Calculated properties

Compound & Symmetry & Method & Mean atomic volume [Å³/atom] \\
\hline
MnGeTe$_4$ & C2/m, monoclinic & rVV10 & 27.7 \\
Ti-Nb-Al compound TiNb$_2$Al & P4$_2$/mmc, tetragonal & GGA-PBEsol & 16.7 \\